{"formula": "substitutional Nb on the Se site in freestanding 2H-MoSe2 monolayer", "xc": "rev-vdW-DF2", "remark": "its spin or shape changed in this method; such values missed their lab check", "(0/1-) level relative to the valence band maximum [eV]": 1.52, "(0/1-) level's depth below the conduction band minimum [eV]": -0.03, "(0/-1) transition level referenced to vacuum [eV]": -4.01}